Computed values

rutile (titanium dioxide), at 4.5 GPa by PW91 (remark: doubtful: it includes the strain energy of another functional's geometry) -> ΔH relative to Fd-3m -382.8 meV atom⁻¹